DFT results

We ran G0W0@r2SCAN on Lu3Al5O12 (space group Ia-3d) (gap: G0W0, wavelength: 193, thickness: 500) and found that its computed band gap by G0W0 to which the spectrum is moved is 7.72 eV. In experiments on it, the band gap is 7.0 eV (garnet).
When Mg<sub>3</sub>SeS<sub>2</sub> (space group Immm) is calculated with G0W0@r2SCAN, the computed band gap by G0W0 to which the spectrum is moved is 4.24 eV and the computed band gap by G0W0 is 4.24 eV.
We ran G0W0@r2SCAN on InGa2N3 (space group Cmc21) and found that its computed band gap by G0W0 to which the spectrum is moved is 2.31 eV and its computed band gap by G0W0 is 2.31 eV.
We ran G0W0@r2SCAN on ZnSr<sub>2</sub>SbP (space group Cmc2<sub>1</sub>) and found that its computed band gap by G0W0 to which the spectrum is moved is 0.96 eV and its computed band gap by G0W0 is 0.96 eV.
When AuInSe<sub>2</sub> (gold indium selenide) (space group I-42m) (gap: G0W0, wavelength: 248, thickness: 500) is calculated with G0W0@r2SCAN, the computed band gap by G0W0 to which the spectrum is moved is 2.59 eV.
We ran G0W0@r2SCAN on GeSi<sub>3</sub> (space group P-4m2) and found that its computed band gap by G0W0 to which the spectrum is moved is 1.07 eV and its computed band gap by G0W0 is 1.07 eV.
We ran G0W0@r2SCAN on B1 MgS (gap: G0W0, wavelength: 589, thickness: 500) and found that its computed band gap by G0W0 to which the spectrum is moved is 4.76 eV.
When Si2BP (space group P2221) is calculated with G0W0@r2SCAN, the computed band gap by G0W0 to which the spectrum is moved is 0.68 eV and the computed band gap by G0W0 is 0.68 eV.
We ran G0W0@r2SCAN on Ba2SrSb2 (space group P21/c) and found that its computed band gap by G0W0 to which the spectrum is moved is 2.10 eV and its computed band gap by G0W0 is 2.10 eV.
When Ba<sub>2</sub>MgH<sub>6</sub> (barium magnesium hydride) (space group P-3m1) (gap: G0W0, wavelength: 589, thickness: 500) is calculated with G0W0@r2SCAN, the computed band gap by G0W0 to which the spectrum is moved is 4.91 eV.
When double perovskite Sc<sub>2</sub>MnNiO<sub>6</sub> (gap: G0W0, wavelength: 413, thickness: 200) is calculated with G0W0@r2SCAN (remark: by VASP), the computed band gap by G0W0 to which the spectrum is moved is 2.83 eV.
We ran G0W0@r2SCAN on defect chalcopyrite Al<sub>2</sub>ZnSe<sub>4</sub> and found that its computed band gap by G0W0 to which the spectrum is moved is 3.98 eV and its computed band gap by G0W0 is 3.98 eV. Experiment gives it a band gap of 3.68 eV (single crystal, 10 K, direct, from A exciton series limit, E||c, excitonic reflection spectra).